Relaxed structures from a DFT study of these cases:
- B on C's site with added H near the interface of SiO2 on 4H-SiC(11-20)
- B on C's site near the interface of SiO2 on 4H-SiC(11-20)

They can include metastable forms and reference structures, such as a clean host or a free molecule. Learned potentials proposed many of the starting structures, and made any amorphous part.

A periodic cell (BC79H4O57Si106, charge +1), relaxed in r2SCAN:
247
Lattice="10.6618 0 0 0 10.0772 0 0.455 0.5969 26.1351" pbc="T T T"
C 8.102 2.125 0.514
Si 2.809 0.172 0.609
C 2.827 2.091 0.578
C 4.557 7.091 0.645
C 6.421 9.533 0.622
Si 8.123 0.227 0.709
Si 4.574 5.2 0.699
C 10.056 7.234 0.735
Si 6.349 7.636 0.655
C 1.091 9.526 0.746
Si 1.024 2.648 0.764
Si 6.331 2.74 0.757
C 0.939 4.544 0.768
C 6.341 4.611 0.803
Si 9.926 5.365 0.768
Si 1.181 7.681 0.875
Si 9.027 2.743 2.123
Si 0.133 0.187 2.213
Si 5.457 0.165 2.159
Si 3.704 2.683 2.172
C 3.693 4.567 2.227
C 7.279 7.122 2.215
Si 3.728 7.727 2.235
Si 9.055 7.785 2.224
C 3.683 9.63 2.184
C 9.023 9.672 2.222
C 0.126 2.071 2.26
C 5.468 2.053 2.251
C 9.034 4.634 2.256
Si 1.919 5.177 2.273
Si 7.255 5.238 2.293
C 1.992 7.047 2.361
Si 2.812 0.183 3.732
Si 8.139 0.211 3.748
C 2.805 2.075 3.732
C 8.144 2.103 3.713
C 6.369 9.63 3.719
Si 1.023 2.696 3.784
Si 6.362 2.698 3.77
C 1.028 4.577 3.808
C 6.36 4.587 3.804
Si 4.588 5.214 3.766
Si 9.92 5.228 3.791
C 4.622 7.114 3.765
C 9.926 7.129 3.775
Si 1.047 7.735 3.81
Si 6.39 7.747 3.754
C 1.039 9.624 3.753
Si 0.149 0.185 5.294
Si 5.48 0.183 5.273
C 0.143 2.075 5.32
C 5.479 2.075 5.309
Si 3.7 2.7 5.277
Si 9.032 2.709 5.279
C 3.702 4.59 5.309
C 9.033 4.595 5.322
Si 1.927 5.219 5.324
Si 7.256 5.223 5.322
C 1.935 7.114 5.339
C 7.266 7.119 5.304
Si 3.713 7.74 5.294
Si 9.037 7.75 5.304
C 3.705 9.628 5.276
C 9.03 9.64 5.29
Si 2.818 0.186 6.813
Si 8.148 0.19 6.826
C 2.816 2.08 6.825
C 8.145 2.083 6.831
Si 1.037 2.704 6.85
Si 6.369 2.703 6.842
Si 4.596 5.223 6.842
Si 9.927 5.225 6.848
C 4.599 7.116 6.836
C 9.928 7.122 6.845
Si 6.374 7.743 6.835
C 1.041 9.633 6.837
C 6.373 9.631 6.82
C 1.041 4.591 6.864
C 6.371 4.592 6.861
Si 1.044 7.745 6.855
C 3.715 9.629 8.35
Si 0.151 0.191 8.372
C 0.15 2.083 8.399
C 5.485 2.08 8.39
Si 3.707 2.71 8.358
Si 9.037 2.707 8.372
C 3.713 4.595 8.387
C 9.041 4.593 8.387
Si 1.935 5.223 8.392
Si 7.266 5.224 8.387
C 1.931 7.12 8.395
C 7.261 7.118 8.381
Si 3.708 7.741 8.364
Si 9.035 7.746 8.372
C 9.039 9.634 8.366
Si 5.49 10.262 8.36
C 2.813 2.09 9.887
C 8.155 2.081 9.924
Si 1.04 2.713 9.937
Si 6.379 2.704 9.926
C 1.052 4.596 9.938
C 6.387 4.592 9.937
Si 4.607 5.215 9.927
Si 9.937 5.225 9.912
C 4.607 7.11 9.906
C 9.922 7.118 9.909
Si 1.033 7.75 9.917
Si 6.381 7.742 9.919
C 1.047 9.641 9.912
C 6.387 9.629 9.902
Si 2.813 10.287 9.861
Si 8.166 10.262 9.904
Si 3.707 2.69 11.421
C 1.912 7.122 11.447
Si 3.651 7.784 11.392
C 9.074 9.633 11.434
C 3.715 9.659 11.369
Si 5.503 10.267 11.43
C 5.487 2.08 11.48
C 10.816 2.091 11.514
Si 9.047 2.712 11.456
C 3.726 4.567 11.466
C 9.066 4.596 11.458
Si 1.959 5.224 11.468
Si 7.282 5.213 11.47
C 7.282 7.112 11.467
Si 9.084 7.749 11.459
Si 10.839 10.268 11.46
C 2.784 2.036 12.911
B 4.653 7.107 12.906
C 6.458 9.681 12.94
Si 2.812 10.246 12.911
C 8.149 2.073 13.002
Si 6.388 2.693 13.024
C 1.124 4.626 13.045
C 6.416 4.569 13.037
Si 9.99 5.237 12.971
C 9.998 7.121 12.991
Si 1.118 7.747 13.031
Si 6.483 7.809 13.035
C 1.064 9.622 13.013
Si 8.204 10.264 12.963
Si 1.06 2.731 13.064
Si 4.608 5.117 13.056
C 3.959 9.514 14.17
Si 3.599 2.551 14.456
Si 9.035 2.741 14.46
C 9.086 4.62 14.493
Si 7.331 5.295 14.516
C 7.365 7.16 14.537
Si 9.103 7.712 14.513
C 9.072 9.567 14.46
Si 5.611 10.226 14.507
Si 10.782 10.22 14.532
C 5.401 2.037 14.578
C 10.782 2.038 14.609
C 3.751 4.442 14.624
Si 2.048 5.296 14.594
C 2.072 7.184 14.609
Si 3.613 8.076 15.213
H 8.578 9.95 15.361
H 2.92 1.987 15.644
O 1.017 5.002 15.818
O 9.846 6.941 15.814
O 4.895 7.235 15.758
O 6.261 9.458 15.807
O 5.546 2.671 15.87
O 6.459 4.997 15.87
Si 10.082 5.301 15.925
O 0.629 9.481 15.904
O 8.501 2.342 15.976
O 0.388 2.421 16.021
Si 5.018 4.262 16.019
Si 6.423 7.816 15.993
Si 1.448 8.129 16.242
O 2.954 8.744 16.543
Si 9.729 2.798 16.973
O 9.65 4.426 17.229
O 4.341 4.576 17.432
O 7.063 7.474 17.434
O 1.087 7.297 17.571
O 9.718 2.062 18.373
Si 4.45 4.285 19.02
Si 7.088 8.101 18.951
O 5.651 8.841 19.041
Si 1.454 7.701 19.11
O 8.439 9 19.05
O 3.038 7.998 19.209
O 3.933 2.803 19.312
O 6.004 4.399 19.419
O 0.468 8.944 19.427
O 3.666 10.397 19.57
O 3.561 5.336 19.84
Si 4.223 8.924 19.798
Si 9.277 2.155 19.93
O 7.722 2.529 20.05
O 1.202 6.463 20.12
Si 9.683 9.268 20.077
Si 3.251 1.69 20.242
O 7.199 7.082 20.188
O 1.655 1.92 20.271
O 9.577 0.715 20.555
Si 6.816 3.716 20.645
O 10.147 3.218 20.771
Si 2.377 5.652 20.9
Si 0.957 2.903 21.35
O 7.708 4.849 21.35
O 9.605 8.406 21.421
O 4.457 8.569 21.356
O 1.76 4.294 21.481
Si 7.157 6.334 21.625
O 5.775 3.197 21.737
O 3.69 1.718 21.794
O 3.002 6.509 22.122
O 5.63 6.342 22.165
Si 4.371 7.333 22.396
Si 4.963 2.171 22.661
O 0.976 2.217 22.826
O 8.078 6.959 22.797
Si 8.932 8.328 22.875
O 5.865 0.893 22.997
O 7.934 9.545 23.19
Si 7.157 0.663 23.938
O 8.049 2.023 23.92
O 4.421 7.916 23.897
O 4.515 2.892 24.022
O 10.034 3.757 24.043
O 10.119 8.272 23.978
Si 0.843 3.1 24.175
O 2.206 3.997 24.34
O 7.589 4.563 24.43
Si 8.632 3.298 24.733
Si 3.632 3.667 25.11
Si 3.968 8.365 25.368
Si 10.305 8.989 25.406
O 6.459 10.498 25.406
O 4.314 5.098 25.516
Si 7.775 5.803 25.49
O 7.46 7.43 25.464
O 0.977 9.961 25.52
O 3.872 10.003 25.469
O 9.157 10.128 25.526
O 0.745 2.447 25.657
H 6.01 2.9 25.732
O 9.385 5.66 25.666
O 2.482 7.751 25.695
H 1.92 5.534 26.03

A periodic cell (BC79H4O57Si106, charge +2, net moment 1 μB), relaxed in r2SCAN:
247
Lattice="10.6618 0 0 0 10.0772 0 0.455 0.5969 26.1351" pbc="T T T"
C 8.099 2.134 0.509
Si 2.817 0.2 0.601
C 2.822 2.109 0.574
C 4.546 7.1 0.645
Si 6.34 7.641 0.646
C 6.422 9.536 0.595
Si 8.118 0.239 0.7
Si 1.016 2.653 0.745
Si 6.324 2.745 0.747
Si 4.567 5.21 0.698
C 10.041 7.237 0.737
C 1.08 9.546 0.723
C 0.927 4.551 0.764
C 6.331 4.616 0.796
Si 9.91 5.361 0.769
Si 1.161 7.658 0.883
Si 5.449 0.172 2.143
Si 9.01 2.742 2.117
Si 0.111 0.184 2.242
C 0.119 2.066 2.245
C 5.458 2.06 2.244
Si 3.694 2.693 2.171
C 3.681 4.578 2.226
C 7.264 7.123 2.21
Si 3.722 7.734 2.232
Si 9.034 7.784 2.232
C 3.669 9.637 2.178
C 9.011 9.673 2.219
C 9.023 4.633 2.256
Si 1.905 5.176 2.272
Si 7.239 5.238 2.29
C 1.982 7.059 2.365
Si 2.805 0.189 3.736
C 2.793 2.08 3.729
C 8.131 2.104 3.709
C 6.353 9.632 3.709
Si 8.121 0.213 3.754
Si 1.013 2.696 3.782
Si 6.345 2.7 3.768
C 1.013 4.579 3.805
C 6.345 4.589 3.801
Si 4.572 5.219 3.769
Si 9.903 5.226 3.795
C 4.607 7.117 3.761
C 9.911 7.129 3.774
Si 1.03 7.733 3.821
Si 6.375 7.747 3.754
C 1.028 9.624 3.754
Si 0.129 0.187 5.305
Si 5.463 0.184 5.276
C 0.126 2.075 5.315
C 5.463 2.076 5.306
Si 3.684 2.702 5.282
Si 9.013 2.711 5.28
C 3.685 4.59 5.309
C 9.014 4.596 5.323
Si 1.911 5.218 5.33
Si 7.236 5.224 5.325
C 1.92 7.113 5.339
C 7.248 7.12 5.301
Si 3.698 7.74 5.294
Si 9.018 7.748 5.31
C 3.688 9.629 5.278
C 9.011 9.639 5.289
Si 2.8 0.185 6.822
Si 8.125 0.189 6.835
C 2.795 2.079 6.826
C 8.125 2.081 6.83
Si 6.347 2.704 6.845
Si 4.575 5.223 6.847
C 4.582 7.117 6.826
C 9.91 7.121 6.845
Si 6.356 7.742 6.836
C 1.021 9.631 6.839
C 6.351 9.631 6.823
Si 1.017 2.703 6.852
C 1.019 4.59 6.864
C 6.35 4.591 6.861
Si 9.905 5.225 6.854
Si 1.025 7.741 6.859
C 5.46 2.079 8.391
C 10.787 2.079 8.398
Si 3.682 2.706 8.365
Si 9.011 2.705 8.376
C 3.687 4.591 8.392
C 9.015 4.592 8.388
Si 1.91 5.221 8.397
Si 7.24 5.225 8.392
C 1.916 7.116 8.389
C 7.244 7.119 8.378
Si 3.693 7.739 8.355
Si 9.017 7.744 8.379
C 3.687 9.63 8.36
C 9.014 9.632 8.374
Si 5.463 10.261 8.37
Si 10.789 10.264 8.379
C 2.786 2.084 9.897
C 8.121 2.078 9.923
Si 1.008 2.705 9.941
Si 6.346 2.705 9.932
C 1.019 4.588 9.941
C 6.354 4.593 9.939
Si 4.58 5.222 9.929
Si 9.905 5.224 9.919
C 4.588 7.111 9.876
C 9.914 7.117 9.911
Si 1.02 7.742 9.912
Si 6.365 7.741 9.918
C 1.018 9.634 9.918
C 6.351 9.63 9.917
Si 2.791 10.27 9.887
Si 8.128 10.26 9.915
Si 3.668 2.681 11.437
C 1.905 7.11 11.44
C 7.293 7.118 11.449
Si 3.669 7.75 11.373
C 3.68 9.639 11.418
C 5.446 2.082 11.487
C 10.773 2.081 11.511
Si 9.003 2.707 11.458
C 3.683 4.58 11.482
C 9.023 4.591 11.461
Si 1.912 5.218 11.473
Si 7.244 5.227 11.47
Si 9.061 7.744 11.456
C 9.02 9.632 11.453
Si 5.459 10.264 11.453
Si 10.788 10.261 11.459
C 2.736 2.016 12.922
B 4.649 7.162 12.932
Si 2.751 10.213 12.931
C 8.091 2.075 13
Si 6.325 2.692 13.042
C 1.069 4.606 13.047
C 6.351 4.602 13.04
Si 9.937 5.231 12.978
C 9.959 7.112 13.008
Si 1.076 7.724 12.997
Si 6.463 7.791 12.996
C 1.005 9.604 13.004
C 6.367 9.671 12.989
Si 8.131 10.255 12.994
Si 1.009 2.717 13.06
Si 4.527 5.102 13.086
C 3.761 9.524 14.437
Si 3.548 2.529 14.47
Si 8.975 2.745 14.455
C 9.033 4.619 14.494
Si 7.286 5.3 14.52
C 9.026 9.56 14.49
Si 10.727 10.236 14.508
C 5.351 2.007 14.589
C 10.719 2.043 14.595
C 3.685 4.424 14.65
Si 1.943 5.242 14.618
C 2.027 7.124 14.565
C 7.306 7.159 14.554
Si 3.841 7.48 14.636
Si 9.056 7.699 14.553
Si 5.53 10.189 14.577
H 8.537 9.947 15.393
H 2.861 1.953 15.646
O 3.195 9.188 15.678
O 5.461 2.633 15.9
O 0.943 4.988 15.862
O 6.424 4.953 15.862
Si 10.005 5.298 15.948
O 9.781 6.931 15.866
O 4.808 7.169 15.911
O 6.191 9.42 15.86
O 0.694 9.542 15.857
O 8.434 2.331 15.961
O 0.32 2.41 16.011
Si 4.983 4.231 16.038
Si 6.354 7.779 16.04
Si 1.695 8.293 15.953
Si 9.656 2.784 16.965
O 9.566 4.407 17.236
O 1.666 7.579 17.367
O 4.357 4.577 17.46
O 7.031 7.457 17.468
O 9.644 2.031 18.353
Si 4.572 4.264 19.03
Si 1.755 7.785 18.981
Si 7.21 8.112 18.961
O 8.643 8.877 18.998
O 5.884 9.032 19.133
O 3.337 8.028 19.191
O 4.009 2.803 19.319
O 6.145 4.305 19.368
O 0.661 8.92 19.358
O 3.741 10.418 19.614
Si 9.317 2.098 19.937
O 3.778 5.328 19.919
O 1.423 6.467 19.86
Si 4.436 9.008 19.85
Si 9.87 9.209 20.025
O 1.714 1.963 20.244
O 7.767 2.422 20.199
O 7.231 7.08 20.192
Si 3.306 1.719 20.257
O 9.723 0.658 20.499
O 10.184 3.212 20.715
Si 6.884 3.68 20.672
Si 2.488 5.689 20.819
Si 1.001 2.963 21.297
O 1.776 4.375 21.403
O 7.754 4.843 21.36
O 9.76 8.382 21.399
O 4.622 8.623 21.405
Si 7.2 6.329 21.626
O 3.708 1.752 21.818
O 5.785 3.248 21.753
O 3.035 6.599 22.046
O 5.682 6.346 22.201
Si 4.43 7.356 22.391
Si 4.995 2.197 22.666
O 1.006 2.291 22.783
O 8.143 6.982 22.768
Si 9.009 8.342 22.819
O 5.909 0.916 22.969
O 8.016 9.572 23.134
Si 7.201 0.662 23.898
O 8.085 2.028 23.918
O 4.419 7.91 23.907
O 4.535 2.889 24.043
O 10.043 3.791 24.041
O 10.159 8.281 23.971
Si 0.857 3.142 24.144
O 2.221 4.034 24.33
O 7.587 4.569 24.423
Si 8.643 3.315 24.721
Si 3.639 3.685 25.1
Si 3.965 8.374 25.366
Si 10.284 8.97 25.407
O 6.484 10.473 25.363
O 4.313 5.115 25.515
Si 7.764 5.812 25.48
O 7.452 7.439 25.455
O 3.863 10.014 25.469
O 9.183 10.146 25.523
O 0.761 2.458 25.62
O 0.973 9.977 25.556
H 6.011 2.888 25.724
O 9.374 5.675 25.664
O 2.463 7.78 25.692
H 1.907 5.539 26.024

A periodic cell (BC79H4O57Si106, charge +3), relaxed in r2SCAN:
247
Lattice="10.6618 0 0 0 10.0772 0 0.455 0.5969 26.1351" pbc="T T T"
C 8.091 2.14 0.51
Si 2.805 0.197 0.597
C 2.813 2.11 0.572
C 4.539 7.104 0.646
Si 6.333 7.638 0.641
C 6.407 9.543 0.586
Si 8.121 0.246 0.699
Si 1.008 2.658 0.739
Si 6.318 2.749 0.742
Si 4.557 5.213 0.69
C 10.039 7.245 0.736
C 1.074 9.546 0.732
C 0.92 4.556 0.762
C 6.322 4.621 0.793
Si 9.905 5.371 0.762
Si 1.162 7.675 0.878
Si 5.443 0.179 2.146
Si 9.007 2.748 2.117
Si 0.112 0.193 2.228
C 0.109 2.077 2.245
C 5.45 2.065 2.244
Si 3.684 2.695 2.163
C 3.673 4.579 2.226
C 7.262 7.13 2.208
Si 3.717 7.736 2.23
Si 9.035 7.79 2.227
C 3.665 9.64 2.176
C 9.006 9.681 2.221
C 9.016 4.641 2.254
Si 1.896 5.183 2.266
Si 7.232 5.242 2.283
C 1.978 7.06 2.363
Si 2.802 0.192 3.737
C 2.788 2.082 3.73
C 8.125 2.108 3.71
C 6.35 9.635 3.708
Si 8.118 0.218 3.753
Si 1.008 2.701 3.776
Si 6.341 2.705 3.765
C 1.008 4.582 3.806
C 6.34 4.593 3.8
Si 4.566 5.222 3.763
Si 9.899 5.232 3.789
C 4.604 7.12 3.76
C 9.91 7.133 3.772
Si 1.03 7.737 3.818
Si 6.372 7.75 3.753
C 1.026 9.628 3.75
Si 0.129 0.19 5.302
Si 5.46 0.186 5.276
C 0.123 2.076 5.315
C 5.459 2.077 5.307
Si 3.681 2.705 5.277
Si 9.011 2.714 5.277
C 3.683 4.591 5.31
C 9.012 4.597 5.322
Si 1.909 5.222 5.325
Si 7.235 5.228 5.32
C 1.92 7.115 5.339
C 7.249 7.122 5.3
Si 3.697 7.742 5.294
Si 9.018 7.75 5.309
C 3.688 9.63 5.279
C 9.012 9.641 5.287
Si 2.8 0.186 6.823
Si 8.126 0.19 6.835
C 2.795 2.079 6.826
C 8.125 2.08 6.83
Si 1.018 2.706 6.848
Si 6.349 2.706 6.841
Si 4.576 5.225 6.843
Si 9.906 5.227 6.85
C 4.583 7.117 6.826
C 9.911 7.121 6.844
Si 6.357 7.743 6.836
C 1.022 9.631 6.837
C 6.353 9.631 6.821
C 1.019 4.59 6.864
C 6.35 4.592 6.86
Si 1.026 7.742 6.858
C 5.461 2.078 8.391
C 10.788 2.078 8.397
Si 3.684 2.708 8.361
Si 9.014 2.707 8.372
C 3.689 4.591 8.391
C 9.017 4.592 8.387
Si 1.913 5.222 8.394
Si 7.242 5.226 8.388
C 1.919 7.116 8.389
C 7.247 7.119 8.377
Si 3.696 7.739 8.356
Si 9.02 7.744 8.378
C 3.69 9.629 8.36
C 9.017 9.631 8.373
Si 5.465 10.262 8.37
Si 10.791 10.264 8.378
C 2.789 2.082 9.896
C 8.124 2.076 9.922
Si 1.012 2.706 9.937
Si 6.35 2.707 9.928
C 1.022 4.587 9.94
C 6.357 4.592 9.938
Si 4.583 5.222 9.928
Si 9.908 5.223 9.917
C 4.592 7.11 9.879
C 9.916 7.116 9.911
Si 1.025 7.741 9.913
Si 6.369 7.741 9.917
C 1.022 9.633 9.917
C 6.355 9.63 9.916
Si 2.796 10.271 9.887
Si 8.132 10.26 9.915
Si 3.672 2.684 11.433
C 1.911 7.108 11.441
Si 3.677 7.752 11.375
C 3.686 9.639 11.419
C 5.45 2.08 11.486
C 10.778 2.079 11.512
Si 9.006 2.708 11.455
C 3.688 4.578 11.481
C 9.027 4.59 11.46
Si 1.918 5.217 11.473
Si 7.246 5.227 11.47
C 7.291 7.117 11.452
Si 9.065 7.744 11.459
C 9.024 9.631 11.453
Si 5.465 10.264 11.454
Si 10.794 10.259 11.46
C 2.743 2.015 12.923
Si 2.756 10.214 12.931
C 8.095 2.071 13.002
Si 6.33 2.696 13.036
C 1.073 4.604 13.047
C 6.356 4.599 13.039
Si 9.941 5.23 12.979
C 9.963 7.112 13.008
B 4.64 7.164 12.953
Si 1.083 7.721 13
Si 6.468 7.793 13
C 1.011 9.601 13.003
C 6.372 9.669 12.99
Si 8.14 10.254 12.998
Si 1.013 2.719 13.058
Si 4.531 5.108 13.088
C 3.769 9.535 14.438
Si 3.549 2.533 14.473
Si 8.978 2.747 14.458
C 9.038 4.619 14.493
Si 7.291 5.298 14.521
C 9.033 9.559 14.493
Si 10.738 10.233 14.509
C 5.359 2.005 14.599
C 10.725 2.041 14.6
Si 1.949 5.237 14.621
C 2.031 7.118 14.567
C 7.307 7.157 14.554
Si 9.063 7.697 14.556
Si 5.545 10.187 14.584
C 3.691 4.422 14.651
Si 3.846 7.483 14.672
H 8.549 9.949 15.399
H 2.866 1.95 15.648
O 3.213 9.156 15.667
O 5.472 2.631 15.894
O 6.432 4.944 15.861
O 0.947 4.981 15.861
O 9.79 6.93 15.863
O 4.822 7.157 15.929
O 6.198 9.413 15.863
O 0.712 9.546 15.855
O 8.438 2.328 15.959
O 0.321 2.404 16.008
Si 4.987 4.234 16.045
Si 10.011 5.295 15.953
Si 1.686 8.278 15.963
Si 6.367 7.774 16.055
Si 9.656 2.779 16.973
O 9.568 4.403 17.236
O 1.662 7.568 17.373
O 4.358 4.573 17.462
O 7.053 7.447 17.471
O 9.645 2.021 18.353
Si 4.569 4.267 19.039
Si 1.75 7.783 18.993
Si 7.216 8.106 18.97
O 8.643 8.88 19
O 5.883 9.014 19.122
O 3.331 8.036 19.187
O 3.993 2.812 19.324
O 6.143 4.301 19.369
O 0.656 8.919 19.356
O 3.762 10.425 19.612
Si 4.439 9.006 19.849
Si 9.317 2.095 19.941
O 3.78 5.342 19.916
O 1.42 6.466 19.87
Si 9.868 9.209 20.03
O 1.709 1.946 20.246
O 7.766 2.419 20.195
O 7.24 7.075 20.199
Si 3.303 1.715 20.259
O 9.723 0.657 20.507
O 10.185 3.213 20.709
Si 6.883 3.675 20.672
Si 2.489 5.686 20.824
Si 1.002 2.956 21.293
O 1.787 4.363 21.398
O 7.753 4.834 21.365
O 9.753 8.376 21.4
O 4.624 8.617 21.402
Si 7.202 6.321 21.632
O 3.7 1.751 21.822
O 5.784 3.239 21.752
O 3.036 6.594 22.054
O 5.683 6.34 22.205
Si 4.432 7.351 22.39
Si 4.987 2.195 22.666
O 0.997 2.289 22.783
O 8.144 6.972 22.778
Si 9.007 8.335 22.82
O 5.898 0.911 22.977
O 8.006 9.562 23.138
Si 7.196 0.658 23.891
O 8.078 2.023 23.921
O 4.425 7.91 23.907
O 4.533 2.89 24.045
O 10.034 3.795 24.037
O 10.155 8.282 23.972
Si 0.847 3.141 24.14
O 2.21 4.034 24.331
O 7.574 4.567 24.423
Si 8.636 3.317 24.712
Si 3.629 3.686 25.094
Si 3.957 8.377 25.358
Si 10.291 8.983 25.4
O 6.482 10.482 25.37
O 4.304 5.116 25.514
Si 7.756 5.815 25.47
O 7.442 7.442 25.453
O 0.964 9.984 25.548
O 3.862 10.017 25.468
O 9.165 10.14 25.528
O 0.745 2.465 25.622
H 6.005 2.883 25.722
O 9.364 5.678 25.663
O 2.462 7.776 25.694
H 1.898 5.546 26.022

A periodic cell (BC79H4O57Si106, charge +2, net moment 1 μB), relaxed in r2SCAN:
247
Lattice="10.6618 0 0 0 10.0772 0 0.455 0.5969 26.1351" pbc="T T T"
C 8.116 2.124 0.508
Si 2.822 0.171 0.597
C 2.841 2.09 0.573
C 4.571 7.091 0.639
Si 6.362 7.638 0.645
C 6.435 9.534 0.616
Si 8.137 0.227 0.698
Si 6.346 2.741 0.747
Si 4.588 5.2 0.688
C 10.07 7.234 0.728
C 1.105 9.525 0.736
Si 1.039 2.649 0.758
C 0.955 4.545 0.763
C 6.355 4.612 0.795
Si 9.942 5.366 0.757
Si 1.194 7.682 0.867
Si 5.471 0.166 2.146
Si 9.042 2.745 2.11
Si 0.148 0.189 2.199
C 5.483 2.054 2.244
Si 3.72 2.684 2.161
C 3.708 4.568 2.222
C 9.05 4.635 2.249
C 7.294 7.123 2.208
Si 3.742 7.728 2.224
Si 9.069 7.787 2.211
C 3.698 9.632 2.174
C 9.038 9.674 2.214
C 0.141 2.072 2.256
Si 1.936 5.179 2.264
Si 7.272 5.24 2.281
C 2.007 7.049 2.356
Si 2.827 0.185 3.714
Si 8.155 0.213 3.733
C 2.821 2.077 3.727
C 8.16 2.105 3.707
Si 6.406 7.75 3.74
C 1.055 9.626 3.746
C 6.385 9.633 3.711
Si 1.039 2.699 3.774
Si 6.379 2.7 3.757
C 1.044 4.58 3.805
C 6.376 4.589 3.797
Si 4.606 5.217 3.754
Si 9.937 5.23 3.779
C 4.639 7.116 3.758
C 9.942 7.131 3.769
Si 1.062 7.737 3.799
Si 0.164 0.188 5.279
Si 5.497 0.187 5.252
C 0.16 2.078 5.317
C 5.495 2.079 5.302
Si 3.717 2.704 5.263
Si 9.048 2.712 5.265
C 3.718 4.593 5.306
C 9.05 4.598 5.318
Si 1.944 5.222 5.314
Si 7.274 5.227 5.308
C 1.953 7.117 5.336
C 7.284 7.122 5.297
Si 3.729 7.744 5.277
Si 9.054 7.753 5.289
C 3.722 9.631 5.264
C 9.047 9.643 5.282
Si 2.834 0.191 6.785
Si 8.166 0.193 6.808
C 2.831 2.085 6.821
C 8.162 2.086 6.826
Si 1.052 2.708 6.839
Si 6.387 2.708 6.825
Si 4.615 5.226 6.828
Si 9.944 5.229 6.837
C 4.62 7.12 6.83
C 9.947 7.125 6.841
Si 1.059 7.749 6.843
Si 6.395 7.749 6.816
C 1.058 9.636 6.833
C 6.391 9.635 6.808
C 1.057 4.595 6.865
C 6.387 4.596 6.855
Si 5.508 0.193 8.33
Si 3.724 2.716 8.341
Si 3.724 7.75 8.335
C 3.73 9.637 8.328
Si 0.167 0.194 8.358
C 0.165 2.087 8.399
C 5.499 2.086 8.382
Si 9.051 2.71 8.359
C 3.727 4.601 8.391
C 9.056 4.598 8.385
Si 1.947 5.226 8.386
Si 7.284 5.23 8.369
C 1.954 7.123 8.4
C 7.284 7.124 8.374
Si 9.06 7.751 8.359
C 9.058 9.637 8.359
Si 2.824 10.287 9.813
C 2.824 2.101 9.886
C 8.165 2.085 9.918
Si 1.041 2.713 9.936
Si 6.394 2.713 9.905
C 1.064 4.6 9.947
C 6.396 4.601 9.93
Si 4.629 5.224 9.908
Si 9.946 5.225 9.907
C 4.629 7.116 9.909
C 9.952 7.119 9.912
Si 1.055 7.755 9.911
Si 6.408 7.755 9.893
C 1.067 9.643 9.912
C 6.404 9.639 9.883
Si 8.186 10.268 9.884
Si 3.651 7.808 11.301
C 3.724 9.692 11.342
Si 3.704 2.654 11.427
Si 9.053 2.711 11.447
Si 7.291 5.222 11.448
C 7.299 7.118 11.449
Si 9.108 7.749 11.449
C 9.089 9.634 11.423
Si 5.524 10.299 11.382
C 5.493 2.099 11.469
C 10.822 2.089 11.518
C 3.727 4.604 11.482
C 9.065 4.596 11.459
Si 1.939 5.223 11.485
C 1.949 7.119 11.49
Si 10.855 10.266 11.461
C 2.784 2.011 12.927
C 6.455 9.707 12.916
Si 2.82 10.206 12.918
Si 8.222 10.257 12.944
C 8.146 2.074 12.996
Si 6.381 2.652 13.036
C 6.399 4.6 13.033
Si 9.977 5.23 12.98
C 9.993 7.114 12.997
Si 6.553 7.817 12.98
C 1.063 9.612 13.026
Si 1.053 2.716 13.078
C 1.116 4.618 13.058
Si 4.596 4.826 13.065
Si 1.118 7.74 13.084
B 4.554 8.207 13.08
C 4.003 9.276 14.052
Si 3.59 2.514 14.476
Si 9.025 2.727 14.471
C 9.063 4.606 14.493
Si 7.321 5.285 14.536
C 7.314 7.148 14.521
Si 9.08 7.698 14.516
C 9.049 9.554 14.451
Si 5.558 10.188 14.505
Si 10.767 10.203 14.548
C 5.383 1.998 14.569
C 10.77 2.022 14.62
C 3.741 4.45 14.64
Si 1.998 5.309 14.624
C 2.009 7.176 14.686
Si 3.541 8.067 15.315
H 8.55 9.945 15.347
H 2.895 1.994 15.67
O 0.976 4.953 15.832
O 9.776 6.912 15.825
O 4.847 7.207 15.783
O 6.227 9.437 15.796
O 5.497 2.637 15.882
O 6.451 4.971 15.877
Si 10.045 5.277 15.949
O 0.569 9.46 15.928
O 8.481 2.318 15.974
O 0.366 2.392 16.033
Si 6.373 7.797 16.007
Si 5.019 4.23 16.057
Si 1.378 8.105 16.302
O 2.876 8.733 16.619
Si 9.705 2.764 16.991
O 9.604 4.394 17.237
O 4.31 4.559 17.438
O 7.055 7.453 17.42
O 1.005 7.256 17.613
O 9.707 2.024 18.382
Si 4.417 4.276 19.04
Si 7.059 8.075 18.952
O 5.601 8.778 19.007
O 8.397 8.992 19.047
Si 1.4 7.682 19.15
O 2.981 7.988 19.23
O 3.896 2.795 19.317
O 5.977 4.394 19.411
O 0.424 8.938 19.433
O 3.673 10.384 19.564
O 3.526 5.337 19.837
Si 4.19 8.897 19.796
Si 9.255 2.137 19.942
O 7.705 2.532 20.022
Si 9.637 9.254 20.085
Si 3.236 1.666 20.25
O 1.161 6.448 20.162
O 7.181 7.063 20.188
O 1.637 1.88 20.28
O 9.527 0.697 20.573
Si 6.799 3.71 20.635
O 10.137 3.193 20.775
Si 2.352 5.636 20.92
O 7.696 4.835 21.343
O 4.446 8.543 21.349
Si 0.947 2.873 21.357
O 9.57 8.378 21.417
O 1.756 4.262 21.481
Si 7.145 6.317 21.631
O 5.755 3.183 21.718
O 3.681 1.695 21.799
O 2.99 6.488 22.137
O 5.615 6.317 22.161
Si 4.362 7.312 22.397
Si 4.958 2.157 22.656
O 0.973 2.193 22.834
O 8.06 6.943 22.807
Si 8.919 8.31 22.882
O 5.87 0.886 22.989
O 7.93 9.533 23.195
Si 7.16 0.661 23.933
O 8.055 2.019 23.912
O 4.43 7.908 23.891
O 4.524 2.886 24.017
O 10.045 3.753 24.038
O 10.119 8.261 23.971
Si 0.85 3.09 24.174
O 2.214 3.987 24.335
O 7.599 4.56 24.424
Si 8.641 3.294 24.722
Si 3.642 3.665 25.102
Si 3.98 8.363 25.36
Si 10.318 8.987 25.393
O 6.466 10.503 25.404
O 4.325 5.096 25.511
Si 7.79 5.803 25.479
O 7.476 7.43 25.46
O 0.991 9.956 25.509
O 3.885 10.001 25.46
O 9.171 10.127 25.518
O 0.752 2.445 25.661
H 6.02 2.899 25.726
O 9.399 5.658 25.659
O 2.496 7.746 25.692
H 1.937 5.533 26.025
